Computed values

We ran r2SCAN meta-GGA on a Ga atom (bonded to 4 O at 1.81 to 1.88 Å) (the higher in coupling of 2 such) in indium gallium oxide (amorphous, 1 In per 5 Ga) (non-defective cell, melt-quench realization 8) (remark: such values missed their lab check; a learned potential made the glass) and found that its nuclear quadrupole coupling constant C_Q of ⁷¹Ga is 17.2 MHz and its electric field gradient asymmetry parameter is 0.62.
When an O atom (bonded to 3 Ga at 1.83 to 1.93 Å) in gallium zinc oxide (amorphous, 5 Ga per 1 Zn) (non-defective cell, melt-quench realization 3) is calculated with r2SCAN meta-GGA (remark: such values missed their lab check; a learned potential made the glass), the ¹⁷O quadrupole coupling constant (C_Q) is 5.67 MHz and the electric field gradient asymmetry parameter is 0.44.
We ran rev-vdW-DF2 on the reaction Ru(EtCp)2* → Ru(cyclo[C(CHCH3)CHCHCHCH])(EtCp)* + H* on Al-terminated RuAl(100) precovered with 13.6 H per nm² (in-plane cell area 1.61 nm²) (remark: this method missed its lab check on clean surfaces' barriers; it binds differently on the clean surface) and found that its ΔEa,app (covered − clean), with gas-phase reference states is -0.91 eV.
We ran r2SCAN+rVV10//rev-vdW-DF2 on CH3NC(CH3)NCH2 adsorbed on Ni/Si-terminated NiSi(010) (axes b < a < c) (remark: the same calculation in rev-vdW-DF2 missed its lab check) and found that its energy of adsorption (negative = exothermic) is -4.38 eV and its formation energy E_f with respect to gaseous CH4, NH3 and H2 is 2.54 eV.
We ran PBEsol ΔSCF on r2SCAN+rVV10 geometries on a surface O atom (bonded to 2 H and Al; donating an H bond to Cl, donating an H bond to O; level with the adsorbate-free surface's top heavy atom) beside reacted HCl (split into Cl (with no bond to the surface) and H (on O)) on AlN(0001), with OH on three in four of the top Al atoms and H2O on the rest (coverage 1.00 per nm²) (remark: its lab check passed, but had no case like this; the slab has an unscreened polarization field; the surface is metastable, as it has a lower form; the slab's own field lowers the top's lines by roughly 0.55 eV against the substrate's; other products may be lower) and found that its BE(O 1s) relative to E_vac of the surface prior to adsorption (single-line experimental calibration) is 537.67 eV.
We ran DFT (PBEsol) on yttrium-doped HfO2 in the polar Pca2_1 phase, Y on 6.25% of cation sites with compensating V_O on 1.56% of O sites ((111) film, -1% biaxial strain, Hf30Y2O63 SQS cell, homogeneous polarization switching with polar and spacer layers interchanged) (remark: not checked against measurements) and found that its energy barrier for polarization reversal is 61.7 meV per formula unit, its energy difference between the reversed and initial states at fixed dopant positions is 17.9 meV per formula unit and its spontaneous polarization Ps (half the switched charge along c) is 51.9 μC cm⁻².
When the reaction O-H* + Si(OMe)4 → O-Si(OMe)3* + MeOH (first ligand exchange) on hydroxylated α-Al2O3(0001) surface bearing 15.3 bridging OH per nm² (in-plane supercell area of 1.37 nm²) is calculated with rev-vdW-DF2//r2SCAN+rVV10 (remark: r2SCAN+rVV10 missed its lab check on barriers), the barrier height ΔE‡ referenced to the adsorbed reactant state is 0.59 eV, the energy of the transition state with respect to the infinitely separated reactants is -0.17 eV, the back-reaction barrier from the surface-bound products is 0.97 eV and the largest energy rise from any state to any later state along the reaction coordinate, including product desorption is 0.71 eV.
We ran r2SCAN meta-GGA on an O atom (bonded to 4 In; 2.67 Å from the defect) at an O vacancy (charge 0; the missing O was bonded to 4 In; nearest metals In at 1.9 Å, In at 1.9 Å, In at 2.3 Å, In at 2.4 Å and In at 3.8 Å) in indium zinc oxide (amorphous, 5 In per 1 Zn) (remark: such values missed their lab check; a learned potential made the glass; it may ionize in a larger cell) and found that its ¹⁷O quadrupole coupling constant (C_Q) is -2.37 MHz and its electric field gradient asymmetry parameter is 0.57.
We ran r2SCAN+rVV10 on the reaction O-SiH2(NHtBu)* + H2O → O-SiH2(OH)* + tBuNH2 (co-reactant's ligand exchange; following O-H* + SiH2(NHtBu)2 → O-SiH2(NHtBu)* + tBuNH2; the grafted Si is bonded to two O of the surface) on hydroxylated m-HfO2(-111) (2.3 terminal OH nm⁻², 2.3 bridging OH nm⁻²) (A = 1.31 nm² per surface cell) (remark: not checked against measurements; other bonds change too) and found that its net reaction energy including product desorption, from separated reactants to separated products is -0.23 eV, its reaction energy ΔE, separated reactants → adsorbed products (before desorption) is -1.10 eV and its desorption energy of the volatile product is 0.87 eV.
We ran optB88-vdW//rev-vdW-DF2 on the reaction Cu(hfac)(cod)* → Cu(cyclo[CCH2CH2CHCHCH2CH2CH])(hfac)* + H* on Al-terminated θ-CuAl2(001) precovered with 13.7 H per nm² (1.83 nm² cell, cod: 1,5-cyclooctadiene, hfac: hexafluoroacetylacetonate) (remark: the same calculation in rev-vdW-DF2 missed its lab check on clean surfaces' barriers; the surface itself rearranges; the layer rearranges into a higher form than its reference, and a lower one may exist; an adsorbed state may be short-lived; it may split as it lands; the barrier may be too high, as the path starts above the reactants' lowest state; may include a further rebuilding of the surface; a lower path, on which other bonds change too, may exist) and found that its barrier height from the adsorbed reactant to the transition state is 2.75 eV.
When Mo2C (Pbcn, No. 60) (ζ-Fe2N-type structure (a < c < b), uniaxial tension along [010], other stresses relaxed) is calculated with r2SCAN meta-GGA (remark: this method missed its lab check; the functionals may not fail in the same way; in r2SCAN an instability sets in before the peak), the tensile σ_ideal (first true-stress peak) is 35.5 GPa and the ideal strength to Young's modulus ratio is 0.092.
When the etch step ClF3(g) → ClF (near the surface, with no covalent bond to it) + 2 F (each on 1 Ge) (ClF3 breaking its Cl-F bond) on bare Ge(111), with adatoms and rest atoms (2×2) (1.66 nm² cell) is calculated with r2SCAN+rVV10 (remark: not checked against measurements; no saddle was found), the activation energy barrier with the start of the path taken as zero is 0.00 eV.
We ran r2SCAN+rVV10 on a free-standing ZrO2 slab (parent phase: polar orthorhombic Pca21, orientation: (100), cation layers: 6) (polar axis c, 1×2 cell, bare, 2 Ga for Zr and 1 O vacancy per 51 Å² cell, dopants in the middle layers) (remark: not checked against measurements; the doped film is only metastable; the k-mesh can miss a band edge) and found that its IP (surface with the higher vacuum level) is 7.59 eV, its ionisation potential referenced to the lower of the two faces' vacuum levels is 6.92 eV, its electron affinity of the surface with the higher vacuum level is 4.32 eV, its depth of the conduction band minimum below the lower of the two surface vacuum levels is 3.65 eV and its calculated band gap (counting any surface states) is 3.3 eV.
When a single Pt adatom on monolayer h-BN under 3% of biaxial tension is calculated with transition-state theory on rev-vdW-DF2 with r2SCAN+rVV10's prefactor (remark: the same calculation in r2SCAN+rVV10 missed its lab check on barriers), the single-path hopping rate in the most favorable direction at 25 °C is 0.20 s⁻¹, the single-path hopping rate in the most favorable direction at 100 °C is 79 s⁻¹, the single-path hopping rate in the most favorable direction at 250 °C is 72000 s⁻¹ and the single-path hopping rate in the most favorable direction at 400 °C is 3.1e+06 s⁻¹.
We ran r2SCAN meta-GGA on the W_Zr defect in ZrSiO4 (I41/amd, No. 141) (remark: the spin is unsure) and found that its unpaired electron number in the q = +2 state is 0.0, its unpaired electron number in the q = +1 state is 1, its unpaired electron number in the q = 0 state is 2, its unpaired electron number in the q = -1 state is 1, its W local moment for q = +1 (PAW sphere) is 0.86 Bohr magnetons and its W local moment for q = 0 (PAW sphere) is 1.73 Bohr magnetons.
We ran r2SCAN meta-GGA on an O atom (bonded to 1 In and 2 Ga; 3.72 Å from the defect) at an O vacancy holding one H (charge +1; as H on metal; the missing O was bonded to 1 In and 3 Ga; nearest metals Ga at 1.9 Å, Ga at 2.1 Å, Ga at 2.5 Å, In at 2.5 Å and Ga at 3.2 Å) in amorphous 1:4:1 indium-gallium-zinc oxide (remark: not checked against measurements; a learned potential made the glass; without the cell's charged background, about 0.2 eV higher per unit of positive charge; with the core hole its sign may differ) and found that its initial-state O 1s core-level binding energy shift relative to the O average in the defect-free film is -0.27 eV and its O 1s BE shift (initial state only, same atom, defective minus pristine) is 0.27 eV.
We ran r2SCAN meta-GGA on Mg on C's site next to N on C's site in C (Fd-3m) (in its lowest form at each charge) and found that its lowest principal value of the elastic dipole tensor for q = -1, EF = E_VBM (positive = expansive) is 28.4 eV, its elastic dipole P_mid (intermediate eigenvalue, positive for outward expansion of the crystal), charge -1, EF = VBM is 29.3 eV and its largest elastic dipole eigenvalue at charge -1, Fermi energy at the valence-band maximum (positive if the lattice expands) is 29.3 eV.
When Ga vacancy near the interface of coherently strained In0.5Ga0.5As on InP(001) (2.3 Å from interface 1 on the In0.5Ga0.5As side, site with 4 As neighbors) is calculated with HISS (remark: one site in one model; the defect moves or rebonds away from this site; not converged with the cell's size; the same calculation in HSE06 missed its lab check), the effective U for charge state +2 is -0.71 eV, the effective U for charge state +1 is 1.17 eV, the effective U for charge state 0 is 0.13 eV, the effective U for charge state -1 is -0.81 eV and the effective U for charge state -2 is 0.54 eV.
When [Sn(C2O4)(OH)]⁻ dissolved in water (distorted trigonal pyramidal, singlet, ligand bound by 2 carboxyl O; ligand, in any protonation state: oxalate) is calculated with ωB97M-V/SMD//B3LYP-D4 with no outer waters, the minimum WBI of the Sn–O bonds to the ligand's carboxyl donor atoms is 0.38, the largest Wiberg bond index between Sn and a carboxyl O of the ligand is 0.39 and the Sn-OH bond order (Wiberg) is 0.66.
We ran r2SCAN+rVV10 on a ferroelectric o-phase (Pca21) ZrO2 (001) layer between two grounded Mo (110) contacts (8 cation planes thick, bcc Mo strained to fit the film, abrupt single-domain model, polarization counted from cubic fluorite, with 1 O removed for each outermost cation at its top interface, polarized away from the top interface, planes counted from the interface that the polarization points away from) (remark: not checked against measurements) and found that its DOS at the Fermi level in cation layer 7 is 0.0068 per eV per cation and its DOS at the Fermi level in cation layer 8 is 0.14 per eV per cation.
When an O atom (bonded to 4 In at 2.16 to 2.21 Å) in amorphous In-Ga-Zn oxide (In:Ga:Zn = 2:1:2) (defect-free, quenched sample 6) is calculated with HSE06 on r2SCAN geometries (remark: such values missed their lab check; a learned potential made the glass), the ¹⁷O quadrupole coupling constant (C_Q) is 2.15 MHz.
When the aqueous cleavage of the Si-P bond of Si(OH)3-PH2 (a cluster model of phosphorus-doped silicon) by HF (3 extra explicit H2O, [etchant] = 1 M, associative pathway) is calculated with ωB97M-V/SMD//B3LYP-D4 (remark: this method missed its lab check), the ΔG of the reactant complex vs. separated reactants (25 °C) is 19.6 kJ/mol, the ΔG‡(TS1) relative to separated reactants (Si–F formation + 2 H transfers, 25 °C) is 60.7 kJ/mol, the Gibbs free energy of the intermediate (adduct) relative to the separated reactants at 25 °C is 38.0 kJ/mol, the ΔG(TS2, Si–P cleavage + H transfer) vs. separated reactants at 25 °C is 55.4 kJ/mol and the ΔG of the product complex vs. separated reactants (25 °C) is -91.0 kJ/mol.
We ran PBEsol ΔSCF on r2SCAN+rVV10 geometries on an O atom (in C6H14O3V; bonded to V) of the adsorbed product of the step Si-H* + VO(OiPr)3 → Si-VO(OiPr)2* + iPrOH on H/Si(100)-(2×1) (1 ML, one H per dimer atom) (areal coverage of 0.85 per square nanometer) (remark: not checked against measurements; the product may have lower forms; less sure, as electrons probably drifted into a level that the hole pulls down) and found that its core-level O 1s binding-energy shift (relative to O bonded to V in gaseous VO(OiPr)3) is -1.30 eV.
We ran optB88-vdW//rev-vdW-DF2 on adsorbed Mo(acac)3 → adsorbed Mo(CH3C(O)CC(CH3)O)(acac)2 + adsorbed H on Mo(110) pre-covered by H at 9.1 nm⁻² (1.75 nm² cell, acac: acetylacetonate) (remark: the same calculation in rev-vdW-DF2 missed its lab check on clean surfaces' barriers) and found that its barrier height from the adsorbed reactant to the transition state is 0.74 eV, its ETS relative to the gas-phase reactant is -4.58 eV and its ΔEa,app (covered − clean), with gas-phase reference states is 1.27 eV.
When the loss of H⁺ from the neutral complex [Co(C6H5O7)(H2O)3] to give [Co(C6H4O7)(H2O)3]⁻ in water (ligand, in any protonation state: citrate) is calculated with r2SCAN-D4/SMD//B3LYP-D4 with 12 explicit outer waters (remark: the same calculation in ωB97M-V/SMD missed its lab check; the method's mean absolute error on like measurements is 2.6 log units), the pKa value at 25 °C is 4.7.
We ran r2SCAN ΔSCF on an O atom (bonded to 2 Hf at 2.12 to 2.26 Å and 2 Zr at 2.17 to 2.23 Å; 3.6 Å from the defect's centre; 4.1 Å into the orthorhombic Hf0.5Zr0.5O2 from the electrode's outer plane that the polarization points towards) at interstitial H (1.4 Å outside the electrode's outer plane that the polarization points towards) in a stack of W(001)/o-Hf0.5Zr0.5O2/W(001) capacitor (remark: atoms' shifts narrowly missed their lab check; one small model of the interface; the oxide's binding energies are probably too high) and found that its O 1s BE (vs. EF, calibrated to one measured line) is 531.32 eV.
When the product-side complex in the gas-phase protolytic ligand exchange Al(CH3)2Cl + H2O2 → Al(CH3)(OOH)Cl + CH4 (S = 0) is calculated with PBE0-D3(BJ)//ωB97X-D3(BJ) (remark: not checked against measurements), the 298 K enthalpy referenced to the isolated reactants is -147.4 kJ/mol.
When the aqueous oxidation of the Si-Si bond of SiF-Si at a corner of a ten-atom cage cut from silicon and capped with H, as on a (111) face (a cluster model of silicon) by H2SO5 (extra explicit H2O: 3, etchant: 1 M and preassociated, oxidation: single-step) is calculated with ωB97M-V/SMD//B3LYP-D4 (remark: this method missed its lab check), the free energy of activation ΔG_act (25 °C, max. rise from reactants or any prior minimum) is 113.0 kJ/mol and the log10 of the per-bond transition state theory rate in s⁻¹ at 25 °C with 1 M preformed etchant complex is -7.0.
We ran HISS on a nearest-neighbor O_i–Hf_In pair in InGaZnO4 (P2/m, No. 10) (cation-ordered structure, In site coordinated by 6 O, average distance 2.19 Å, total magnetic moment 0 μB for q = +1 and 1 μB for q = 0, metastable configuration for q = +1) (remark: a lower electronic state was found; one charge is never the lowest (negative U); from an extrapolated curve; such values missed their lab check) and found that its E_rel (q = 0, from the q = +1 geometry) is 3.68 eV and its Huang–Rhys factor in charge state 0, starting from the geometry of charge state +1 is 100.
We ran binary-encounter-Bethe (BEB) theory on G0W0 levels//ωB97X-D3(BJ) on gaseous Co(CO)(NO)(PH3) (name: carbonyl(nitrosyl)(phosphine)cobalt) (remark: not checked against measurements; spin-contaminated) and found that its electron-impact total ionization cross section (TICS) at 8 eV is 0.0536 Å², its electron-impact total ionization cross section (TICS) at 10 eV is 0.612 Å², its electron-impact total ionization cross section (TICS) at 12 eV is 1.27 Å², its electron-impact total ionization cross section (TICS) at 15 eV is 2.39 Å², its electron-impact total ionization cross section (TICS) at 20 eV is 5.28 Å² and its electron-impact total ionization cross section (TICS) at 30 eV is 9.79 Å².
We ran rev-vdW-DF2 on (CH3)3CNH2* → CH3C(CH2)(CH3)NH2* + H* on acac-precovered Rh(111) (1.9 acac/nm²) (1.57 nm² cell, acac: acetylacetonate) (remark: this method missed its lab check on clean surfaces' barriers; any barrier to entering the layer is left out) and found that its ETS relative to the gas-phase reactant is -0.74 eV.
We ran HSE06 ΔSCF on r2SCAN+rVV10 geometries on a C atom (in C4H10AlO; bonded to 3 H and C; one of 2 alike) of reacted AlMe2(OiPr) (split into C4H10AlClO (with Cl from the slab, with no bond to the surface) and CH3 (on Ge)) on Si0.5Ge0.5(100)-(2×1):Cl with one Cl per dimer atom (areal coverage of 0.82 per square nanometer) (remark: its lab check passed, but had no case like this; one random arrangement of the alloy; other products may be lower) and found that its BE(C 1s) relative to E_vac of the surface prior to adsorption (single-line experimental calibration) is 289.52 eV.